bare Mo(110) vs. amorphous Si3N4 (4.3 nm⁻² NH2, 4.3 nm⁻² NH), initial uptake of MoCl5 after the inhibitor imidazole (100 Pa; a layer with a one-molecule gap in each cell wherever it stays), precursor gas at 10 Pa | transition-state theory on rev-vdW-DF2//r2SCAN+rVV10 (no better than guessing on published processes) (remark: this method missed its lab check on sticking probabilities; first steps on ideal surfaces, not a film's selectivity; one patch of a glass that a learned potential made; the limits are for a further step that takes 1 s or no time; the slab has a lower form; this approach missed its lab check on selectivity; uptake on Mo(110) may be too high; uptake on Si3N4 is rough) | lower limit of log_10[R_uptake(Mo(110))/R_uptake(Si3N4)] at 550 °C 0.4 | upper bound of log_10(r_Mo(110)/r_Si3N4), r = uptake rate, at 550 °C 1.4